- ordered Mg7Sn0.5Si0.5 (P-6m2): DFT-r2SCAN ħω_p 5.15 eV, √⟨v_F²⟩ 7.63 ×10⁵ m/s, figure of merit ρ_0λ 15.0 ×10⁻¹⁶ Ω m², minimum plasma frequency 5.02 eV, maximum plasma energy ħω_p 5.40 eV, ρλ along the most favorable axis 13.9 ×10⁻¹⁶ Ω m²